rSCAN predicts that CrMn2Pt (Fm-3m) (remark: doubtful: the run may have ended in a false, metastable or unconverged electronic or spin state) has a net magnetic moment μ of 2.29 μB per atom.

PBEsol gives Mn3N2 (I4/mmm) (+3% uniaxial strain along [001], other dimensions held) (remark: not the ground state) a net magnetic moment μ of 1.34 μB per atom.

PBEsol gives RuNi2Pt2Pd (P4/mmm) (+2% biaxial strain in the (001) plane, other dimensions held) a net magnetic moment μ of 0.25 μB per atom.

rev-vdW-DF2 predicts that Fe2ClI5 (Amm2) has a net magnetic moment μ of 0.99 μB per atom.

BEEF-vdW predicts that CsMnOSe (P4/nmm) (on the lattice of TlMnOSe) has a net magnetic moment μ of 1.00 μB per atom.

PBEsol+SOC gives Mn2Fe5Al (I4/mmm) a net magnetic moment μ of 1.20 μB per atom.

HSE12s gives CoIrAgCu (Pmm2) (remark: doubtful: it relaxed to a cell whose proportions differ from the given one's by over 8%) a net magnetic moment μ of 0.87 μB per atom.

r2SCAN gives Hf2FeIr2NiAl2 (P-4m2) a net magnetic moment μ of 0.03 μB per atom.

MS0 predicts that BaRhSbO6 (P-31c) (on the lattice of BaRhBiO6) has a net magnetic moment μ of 0.22 μB per atom.

LDA+U predicts that NiOF3 (C2/m) has a net magnetic moment μ of 0.40 μB per atom.

r2SCAN+rVV10 predicts that V4ZrS10 (P-3m1) has a net magnetic moment μ of 0.27 μB per atom.

rev-vdW-DF2 gives Co4AgRu5 (P4/mmm) (on the lattice of Co4AgAl5) a net magnetic moment μ of 0.50 μB per atom.

TASK gives Co2PtNi3 (P3m1) (-2.4% biaxial strain in the (0001) plane) a net magnetic moment μ of 1.05 μB per atom.

PBEsol gives Mn5Pt2PdNi2 (P4/mmm) a net magnetic moment μ of 2.14 μB per atom.

optB86b-vdW+U+SOC predicts that Gd2CuO4 (I4/mmm) (-0.8% uniaxial strain along [100]) has a net magnetic moment μ of 1.99 μB per atom.

PBEsol gives NpCuAsO (P4/nmm) a net magnetic moment μ of 0.78 μB per atom.